GGA-PBEsol predicts that orthorhombic KHg₂(110) surface (Imma) (6.5 Å thick) (remark: doubtful) has an average DOS within approximately ±0.2 eV of the Fermi level of 0.532 states/eV per atom.